orthorhombic Rh₅W₃ [Amm2] by HSE06 → volume 14.2 Å³ per atom